rutile germanium oxide in P4₂/mnm, No. 136, point defect V_Ge, charge -1, spin 1/2, about Cs symmetry, nucleus: Ge with 6 O at 1.73 to 2.03 Å, 2.86 Å from the atom with the most spin
functional: r2SCAN on HSE06 geometries
remark: the state is in doubt
e²qQ/h of ⁷³Ge: 46.5 MHz
atomic spin population (Voronoi partitioning): -0.002 electrons